{"formula": "cubic BaKNbO6Zr", "sg": "No. 216", "case": "at the lattice parameters of KBaTiNbO6", "xc": "DFT-PBEsol", "remark": "doubtful", "reciprocal of the direction-averaged inverse hole effective mass [m_0]": 1.291}
{"formula": "tetragonal ordered InP0.2As0.8", "sg": "No. 119", "xc": "LAK", "reciprocal of the direction-averaged inverse hole effective mass [m_0]": 0.082}
{"formula": "Sc2TaNbO8", "sg": "P2", "case": "+2.25% shear strain between [010] and [100]", "xc": "DFT-PBE", "remark": "doubtful", "reciprocal of the direction-averaged inverse hole effective mass [m_0]": 2.778}
{"formula": "hexagonal ordered AlSe0.5S0.5", "sg": "No. 187", "xc": "PBE+D3(BJ)", "reciprocal of the direction-averaged inverse hole effective mass [m_0]": 0.516, "shear modulus (VRH average) [GPa]": 19.90, "VRH-averaged elastic modulus E [GPa]": 49.57, "elastic stiffness c11 [GPa]": 102.4, "elastic stiffness c12 [GPa]": 27.71}
{"formula": "tetragonal B2GaN4Sc", "sg": "No. 111", "case": "+1.6% strain along the [110] axis, no transverse cell relaxation", "xc": "DFT-PBE", "reciprocal of the direction-averaged inverse hole effective mass [m_0]": 1.276}
{"formula": "orthorhombic Br2K2P2Zn3", "sg": "No. 46", "case": "+3% shear deformation between [001] and [100]", "xc": "DFT-PBE", "reciprocal of the direction-averaged inverse hole effective mass [m_0]": 1.145, "energy relative to the unstrained structure [meV per atom]": -0.085, "stress in shear [GPa]": -0.044}
{"formula": "CsKS", "sg": "F-43m", "xc": "DFT (LDA)", "remark": "doubtful", "reciprocal of the direction-averaged inverse hole effective mass [m_0]": 1.938}
{"formula": "hexagonal Ag2CO3", "sg": "No. 194", "case": "at the lattice parameters of Na2CO3", "xc": "DFT-r2SCAN", "remark": "doubtful", "reciprocal of the direction-averaged inverse hole effective mass [m_0]": 1.426}
{"formula": "PbSiBr6", "sg": "C2", "xc": "PBE+D3(BJ)", "reciprocal of the direction-averaged inverse hole effective mass [m_0]": 1.536}
{"formula": "rhombohedral Al2O6ScY", "sg": "No. 155", "xc": "DFT-PBEsol", "reciprocal of the direction-averaged inverse hole effective mass [m_0]": 0.925}
{"formula": "AlB5N6", "sg": "P-62m", "case": "+1.5% uniaxial strain along [1-100]", "xc": "rev-vdW-DF2", "reciprocal of the direction-averaged inverse hole effective mass [m_0]": 1.016, "energy relative to the unstrained structure [meV per atom]": 4.251, "stress along the uniaxial loading direction (positive for tension) [GPa]": 9.453}
{"formula": "trigonal C2SiTi", "sg": "No. 156", "xc": "DFT-PBEsol", "remark": "doubtful", "reciprocal of the direction-averaged inverse hole effective mass [m_0]": 1.879}
{"formula": "orthorhombic Ga3InN6Sc2", "sg": "No. 38", "xc": "DFT-PBE", "reciprocal of the direction-averaged inverse hole effective mass [m_0]": 0.686}
{"formula": "monoclinic AgP2", "sg": "No. 14", "case": "(001)-plane biaxial strain: +2%, cell clamped out of plane", "xc": "PBEsol+D3", "reciprocal of the direction-averaged inverse hole effective mass [m_0]": 0.295}
{"formula": "monoclinic B3Ga2N3P2", "sg": "No. 8", "case": "external pressure of 10 GPa", "xc": "DFT-PBEsol", "reciprocal of the direction-averaged inverse hole effective mass [m_0]": 0.372}
{"formula": "ZnSnO2", "sg": "P4mm", "xc": "DFT (LDA)", "reciprocal of the direction-averaged inverse hole effective mass [m_0]": 1.243}
{"formula": "orthorhombic BaF2", "xc": "DFT-PBEsol", "remark": "doubtful", "reciprocal of the direction-averaged inverse hole effective mass [m_0]": 2.146}
{"formula": "PbCaZr2O6", "sg": "P4/mmm", "xc": "DFT-PBE", "remark": "doubtful", "reciprocal of the direction-averaged inverse hole effective mass [m_0]": 1.875}
{"formula": "trigonal Bi2GeSb2Te7", "sg": "No. 164", "xc": "DFT (LDA)", "remark": "doubtful: the gap is so narrow that the bands may be inverted", "reciprocal of the direction-averaged inverse hole effective mass [m_0]": 0.043}
{"formula": "rhombohedral CCaN2", "sg": "No. 166", "xc": "DFT-r2SCAN", "reciprocal of the direction-averaged inverse hole effective mass [m_0]": 0.868}
{"formula": "orthorhombic AlGaO4Zn", "sg": "No. 74", "xc": "DFT-PBEsol", "remark": "doubtful", "reciprocal of the direction-averaged inverse hole effective mass [m_0]": 1.532}
{"formula": "trigonal ordered Sn0.5Si0.5C", "sg": "No. 156", "xc": "GLLB-SC", "reciprocal of the direction-averaged inverse hole effective mass [m_0]": 0.512}
{"formula": "Sr2ZrTiO6", "sg": "Fm-3m", "xc": "GLLB-SC", "remark": "doubtful", "reciprocal of the direction-averaged inverse hole effective mass [m_0]": 2.387}
{"formula": "trigonal Al2O6YYb", "sg": "No. 164", "xc": "DFT-r2SCAN", "remark": "4f levels left out", "reciprocal of the direction-averaged inverse hole effective mass [m_0]": 1.162}
{"formula": "monoclinic ordered Si0.5Ge0.5O2", "sg": "No. 14", "xc": "DFT-PBEsol", "reciprocal of the direction-averaged inverse hole effective mass [m_0]": 1.310}
{"formula": "beta-quartz O2Si", "case": "uniaxial strain ε = -0.75% along [1-100]", "xc": "DFT (LDA)", "remark": "doubtful", "reciprocal of the direction-averaged inverse hole effective mass [m_0]": 2.651}
{"formula": "trigonal InNPSb", "sg": "No. 156", "case": "-1% biaxial strain parallel to (0001)", "xc": "PBE+D3(BJ)", "remark": "doubtful: the gap is so narrow that the bands may be inverted", "reciprocal of the direction-averaged inverse hole effective mass [m_0]": 0.519}
{"formula": "ScNbO4", "sg": "Cmmm", "case": "+2.4% biaxial strain in the (010) plane, other dimensions held", "xc": "DFT-PBE", "reciprocal of the direction-averaged inverse hole effective mass [m_0]": 2.224, "energy relative to the unstrained structure [meV per atom]": 23.04, "mean in-plane stress (negative in compression) [GPa]": 12.30}
{"formula": "tetragonal B2Te5", "sg": "No. 87", "xc": "DFT-PBEsol", "reciprocal of the direction-averaged inverse hole effective mass [m_0]": 0.302, "shear modulus (VRH average) [GPa]": 25.22, "VRH-averaged elastic modulus E [GPa]": 58.05, "elastic stiffness c11 [GPa]": 60.73, "elastic stiffness c12 [GPa]": -4.93}
{"formula": "rhombohedral KNbO3", "sg": "No. 160", "case": "+1.6% biaxial strain parallel to (0001)", "xc": "DFT-r2SCAN", "reciprocal of the direction-averaged inverse hole effective mass [m_0]": 1.678, "energy relative to the unstrained structure [meV per atom]": 5.336, "mean in-plane stress (negative in compression) [GPa]": 4.277}
{"formula": "SnSi4C5", "sg": "I-4m2", "case": "+0.75% biaxial strain in the (100) plane", "xc": "DFT (LDA)", "remark": "doubtful", "reciprocal of the direction-averaged inverse hole effective mass [m_0]": 0.539}
{"formula": "tetragonal O6Pb2TiZr", "sg": "No. 99", "xc": "DFT-PBEsol", "reciprocal of the direction-averaged inverse hole effective mass [m_0]": 0.550}